Compound; Space group; System; Method; Remark; Result
bond cleavage in isolated AlCl(NH2)2⁻ giving AlCl(NH2) + NH2⁻; -; -; ωB97M-V//ωB97X-D3(BJ); "not checked against measurements; the ion is at best metastable"; ΔE of dissociation at 0 K 3.87 eV
gas-phase reaction Sc(C5Me5)3 → Sc(C5Me5)2 + C5Me5; -; -; a collision-limit estimate on PBE0-D3(BJ); "not checked against measurements; at the collision or kT/h limit"; "upper bound on log10(k∞/s⁻¹) at 300 °C 13.1; upper bound on log10(k∞/s⁻¹) at 400 °C 13.1"
a-SiO2 (4.1 OH/nm²); -; "reaction O-[C4H12NSi]* + Hf(MeCp)2Me2 → O-Hf(MeCp)2Me* + [C4H12NSi]Me (Hf(MeCp)2Me2 = dimethylbis(methylcyclopentadienyl)hafnium) at a full inhibitor layer of bis(dimethylamino)dimethylsilane (bound by SiMe2(NMe2)2 + H* → SiC4H12N* + C2H7N; 2.1 per nm²), less one molecule per cell,, 1.45 nm² supercell, gas pressure 10 Pa"; transition-state theory on r2SCAN+rVV10; "not checked against measurements; a higher saddle may lie on the way; from a constrained structure, not a true saddle; one patch of a glass that a learned potential made; the reference layer relaxed to a lower form; the slab has a lower form; the true top may be higher; with estimated vibrations"; "log10 of the pre-exponential factor for the reaction from the adsorbed state in s⁻¹ at 250 °C 11.9; common logarithm of the forward reaction rate coefficient (per second, from the adsorbed state) at 250 °C -15.0"
Cu-Al compound Cu2Al3; P-3m1; Vac_Cu; PBEsol + transition-state theory with r2SCAN vibrations; "the same calculation in r2SCAN missed its lab check on diffusion in compounds; a lower path may exist"; base-10 logarithm of the c-axis defect diffusivity in cm²/s at 300 °C -15.5
adsorbed WF6 on a bare monoclinic HfO2 (-111) surface; -; coverage 0.76 per nm², reacted: split into WF5 (on Hf and O) and F (on Hf), 1 W-F bond opened; RPBE-D3//r2SCAN+rVV10; "not checked against measurements; other products may be lower"; energy change on reactive adsorption of the gas-phase molecule (negative if exothermic) -1.83 eV
surface-bound MoO2(HCl)(NH2) on (001)-oriented, Mo/N-terminated beta-phase Mo2N; -; -; r2SCAN+rVV10//rev-vdW-DF2; "the same calculation in rev-vdW-DF2 missed its lab check; a bond is so stretched that an adsorbate may be little more than its pieces; some starts fell apart, so it may be short-lived"; formation energy referenced to solid Mo and gas-phase HCl, NH3, H2O and H2 -3.58 eV
P adatom layer on NiSi(111) terminated by both Ni and Si atoms; -; in-plane cell area 1.16 nm²; RPBE//rev-vdW-DF2; not checked against measurements; "mean formation energy per adsorbate at 0.9 per nm², against PH3(g) and H2(g) -0.88 eV; mean formation energy per adsorbate at 2.6 per nm², against PH3(g) and H2(g) -0.85 eV; mean formation energy per adsorbate at 5.2 per nm², against PH3(g) and H2(g) -0.61 eV; mean formation energy per adsorbate at 7.8 per nm², against PH3(g) and H2(g) -0.42 eV; mean formation energy per adsorbate at 10.4 per nm², against PH3(g) and H2(g) -0.24 eV; mean formation energy per adsorbate at 13.0 per nm², against PH3(g) and H2(g) -0.13 eV"
Si vacancy on Ni/Si-terminated δ-Ni2Si(101); -; without reconstruction, thermodynamically most stable termination; r²SCAN; "not checked against measurements; may include the magnetism of the slab's underside; uses lower magnetic states in which it wasn't relaxed"; effective energy of formation at 300 °C with respect to the bulk stoichiometric crystal 0.90 eV
SiO2/4H-SiC (polar faces); -; "O dangling bond (backed by one Si) with F in place of the O (charge 0; 3.3 Å into the amorphous SiO2 from the interface at the Si face (0001) of 4H-SiC; nearest its centre are F at 0.0 Å, Si at 1.6 Å and O at 2.6 Å) in a stack"; PBEsol on HSE06 geometries; "atoms' shifts narrowly missed their lab check; one small model of the interface"; defect-induced Si 2p BE shift in the initial-state approximation (one atom, 3.9 Å from the defect center) 0.11 eV
Si(111), with one Br on each top Si atom; -; etch step (*Si)3SiBr + Br2(g) → (*Si)2SiBr2 + *SiBr (Br2 breaking the Si-Si back bond), 1.15 nm² cell; RPBE//r2SCAN+rVV10; not checked against measurements; E_ads before reaction (negative = bound) 0.07 eV
polar orthorhombic (Pca21) Hf0.5Zr0.5O2 with B on 6.25% of the cation sites and compensating vacancies on 1.56% of the O sites; -; stress-free, one quasi-random Hf15Zr15B2O63 cell, single domain, axis 1 the long one and 3 along the polarization as counted from fluorite; LDA; not checked against measurements; "elastic modulus C11 361 GPa; elastic modulus C22 368 GPa; elastic modulus C33 380 GPa; elastic modulus C23 129 GPa; elastic modulus C13 129 GPa; elastic modulus C12 139 GPa"
bare Ru(0001); -; "bis(ethylcyclopentadienyl)ruthenium adsorbed on a full inhibitor layer of butanethiol (bound by BuSH → C4H9S* + ½ H2; 5.7 per nm²), less one molecule per cell,, 1.57 nm² cell"; rev-vdW-DF2//r2SCAN+rVV10; not checked against measurements; molecular adsorption energy (negative if bound) -0.61 eV
face-centred cubic Ir(111) / F / face-centred cubic Ir(111) stack with F at 6.9 × 10¹⁴ cm⁻²; -; stack given from the bottom upwards, close-packed rows parallel, two leads in alignment; r²SCAN; "an idealized interface; a lower structure may exist"; "mean Bader net charge q of the F atoms in the interfacial layer -0.61 e; minimum F–Ir separation 2.04 Å"
Ge; Fd-3m; interstitial hydrogen at a coherent (111) twin boundary, charge state +1; r2SCAN (VASP); -; "Bader charge of H at the lowest-energy site in the fault -0.4 e; d_min(H–Ge) at the minimum-energy site in the fault 1.668 Å; Bader charge on H in the bulk-like region far from the fault -0.4 e; d_min(H–Ge) far from the fault 1.662 Å"
Sr-Hg-In compound SrHg2In2; I4/mmm; relaxed using the r2SCAN functional; GGA-PBEsol; -; "resistivity–mean free path product for transport along a, constant-λ approximation 12.9 ×10⁻¹⁶ Ω m²; ρ₀λ product along c (constant mean free path approximation) 18.4 ×10⁻¹⁶ Ω m²; ρλ product (constant mean free path, from the direction-averaged conductivity) 14.3 ×10⁻¹⁶ Ω m²"
a-In–Ga–Zn–O with cation ratio In:Ga:Zn = 1:3:6; -; "O atom (bonded to 4 Zn; 3.15 Å from the defect) at an O vacancy (charge +2; the missing O was bonded to 1 Ga and 3 Zn; nearest metals Zn at 1.9 Å, Zn at 2.4 Å, Ga at 2.8 Å, Zn at 3.0 Å and Zn at 3.1 Å)"; HSE06 on r2SCAN geometries; "such values missed their lab check; a learned potential made the glass"; C_Q(¹⁷O) 3.43 MHz
gas-phase dissociative electron attachment e⁻ + CoCl2(NCMe) → CoCl(NCMe) + Cl⁻; -; NCMe: acetonitrile; B2GP-PLYP-D3(BJ)//ωB97X-D3(BJ); not checked against measurements; Eth (thermochemical, 0 K) -0.33 eV
aqueous [Ta(NO2)(OH)4(H2O)]; -; "distorted octahedral, singlet, ligand bound by 1 O; ligand, in any protonation state: nitrite"; ωB97M-V/SMD//B3LYP-D4 with no outer waters; -; "E_HOMO -9.825 eV; lowest virtual orbital energy εL (possibly a diffuse state) 0.567 eV; continuum solvation free energy ΔG_solv -124.8 kJ mol⁻¹; μ 7.81 D"
homogeneous gas-phase ligand metathesis AlCl3 + SiH3N(CH3)2 → Al(N(CH3)2)Cl2 + SiH3Cl; -; -; collision-limit rate theory on CCSD(T)//ωB97X-D3(BJ); "not checked against measurements; no saddle was found, and the real rate may be far lower; the pair may be trapped as a complex"; "log10 of the upper-bound bimolecular rate constant in cm³/(molecule·s) at 100 °C (high-pressure limit) -11.6; log10 of the upper-bound bimolecular rate constant in cm³/(molecule·s) at 200 °C (high-pressure limit) -11.3; log10 of the upper-bound bimolecular rate constant in cm³/(molecule·s) at 300 °C (high-pressure limit) -11.0; log10 of the upper-bound bimolecular rate constant in cm³/(molecule·s) at 400 °C (high-pressure limit) -10.9"
amorphous Ta2O5 with 4.7 OH per nm²; -; reaction O-H* + Hf(MeCp)2Me2 → O-Hf(MeCp)Me2* + MeCpH (Hf(MeCp)2Me2 = dimethylbis(methylcyclopentadienyl)hafnium), 1.27 nm² cell; ωB97M-V//r2SCAN+rVV10; "not checked against measurements; one patch of a glass that a learned potential made; the slab has a lower form"; "ΔE_rxn (separated reactants → adsorbed products) -1.47 eV; ΔEr for non-interacting reactants going to non-interacting products -0.71 eV; product desorption energy 0.76 eV"
the reactant complex of the gas-phase ligand exchange NbI5 + AlH3 → NbHI4 + AlH2I; -; singlet; PBE0-D3(BJ)//ωB97X-D3(BJ); not checked against measurements; ΔH(298 K) relative to separated reactants -47.9 kJ mol⁻¹
low-density non-crystalline InGaZnO4 (mass density 4.75 g/cm³); -; "O atom (neighbours Zn at 1.94 Å (which has 4 O), Zn at 1.95 Å (4 O), In at 2.03 Å (5 O); 2.83 Å from the defect) at an O vacancy holding one H (charge -1; as H on metal; the missing O was bonded to 1 In, 1 Ga and 1 Zn; nearest metals Zn at 1.6 Å, Ga at 2.0 Å, In at 2.5 Å, Ga at 3.2 Å and Zn at 3.7 Å)"; HSE06 on r2SCAN geometries; "such values missed their lab check; a learned potential made the glass; metals trap two of the electrons, and in HSE06 such forms are almost never as stable as charge +1; the sign means little, as η is near 1"; "C_Q(¹⁷O) 4.14 MHz; quadrupolar asymmetry 0.99"
the gas-phase ligand exchange TiI4 + SiH2Cl2 → TiHI3 + SiHCl2I; -; -; transition-state theory with Eckart tunneling on CCSD(T)//ωB97X-D3(BJ); "not checked against measurements; its basis overbinds saddles with such heavy atoms, so the barrier is probably too low"; "log10(k∞/cm³ molecule⁻¹ s⁻¹) at 100 °C -30.3; log10(k∞/cm³ molecule⁻¹ s⁻¹) at 200 °C -27.0; log10(k∞/cm³ molecule⁻¹ s⁻¹) at 300 °C -24.8; log10(k∞/cm³ molecule⁻¹ s⁻¹) at 400 °C -23.3"
gaseous SiOI; -; name: iodooxosilicon; r2SCAN-D4//ωB97X-D3(BJ); -; IP_ad 8.81 eV
Cu-Al compound CuAl; C2/m; randomly distributed Al vacancies, defect-to-lattice-site ratio 12.0:100, corresponding to 24% of the aluminum positions; GGA-PBEsol; "the lattice partly rebuilt itself on relaxing; a cell changed shape, which a film might not allow; not fully relaxed"; "density 5.91 g cm⁻³; volume change relative to the perfect crystal with the same number of lattice sites (uncertainty at least 0.5 percentage points) -13.4 %"
Al/Ni-terminated (110) face of NiAl with one tungsten atom substituted at a top-layer aluminum site; -; -; BEEF-vdW on rescaled rev-vdW-DF2 geometries; the same calculation in rev-vdW-DF2 missed its lab check on pure metals; "substitution energy of W for Al relative to bulk W and bulk Al 2.73 eV; seg. energy (ref. like site at depth 4.2 Å, negative favors this site) 0.28 eV"
bare Mo(110) substrate; -; ordered monolayer of the phosphonic acid C18H39O3P (R-PO(OH)2 → RPO3* + H2, R = octadecyl); r2SCAN+rVV10 on rev-vdW-DF2 geometries; this kind of calculation missed its lab check; energetically most favorable coverage on a per-molecule basis (out of 3.58, 4.09 and 4.77) 3.58 molecules/nm²
Al; Fm-3m; (111) cleavage through a layer of substitutional Mn on Al sites, Mn coverage 3.63 atoms nm⁻² or 1 per 4 primitive 1×1 cells, no net cell charge, cleavage through a 2.30 Å interlayer gap; RPBE on rescaled r2SCAN geometries; the same calculation in r2SCAN missed its lab check; "E_seg per Mn atom (bulk → relaxed cleavage surface, negative values weaken cohesion) 0.22 eV; relaxed (W_sep − W_sep,pure)/W_sep,pure 8.0 %"
an adlayer of atomic H on Si/Ti-terminated Ti5Si3(0001); -; 1.44 nm² cell; optB88-vdW//rev-vdW-DF2; "not checked against measurements; lies above a mixture of thinner and denser layers in rev-vdW-DF2; its magnetic state may differ from rev-vdW-DF2's; the program warned about an electronic state"; "average formation energy per adsorbate at a coverage of 10.4 nm⁻², relative to gas-phase H2 -0.47 eV; average formation energy per adsorbate at a coverage of 16.7 nm⁻², relative to gas-phase H2 -0.32 eV"
an extra Al atom in amorphous Hf41Si11N48; -; relaxed from the largest voids, mean over sites; PBEsol on r2SCAN geometries; "the same calculation in r2SCAN missed its lab check; a learned potential made the glass; single hops understate the barrier to diffusion"; "lowest barrier for a single hop 1.15 eV; E_sol at the TS of the minimum-barrier hop (vs. bulk Al) 1.41 eV"
zinc blende CdS; F-43m; Co_i; r²SCAN; -; "net atomic charge of Co from Bader analysis, defect charge state +2 0.92 e; net atomic charge of Co from Bader analysis, defect charge state +1 0.58 e"
gaseous Zn(SiCl3)Cl; -; name: chloro(trichlorosilyl)zinc; binary-encounter-Bethe (BEB) theory on Hartree-Fock orbitals with an ωB97M-V threshold; not checked against measurements; "⟨σ_ion v⟩ for Maxwellian electrons at kT_e = 2 eV 2.5e-16 m³/s; ⟨σ_ion v⟩ for Maxwellian electrons at kT_e = 3 eV 2.6e-15 m³/s; ⟨σ_ion v⟩ for Maxwellian electrons at kT_e = 5 eV 2e-14 m³/s; ⟨σ_ion v⟩ for Maxwellian electrons at kT_e = 10 eV 1.1e-13 m³/s"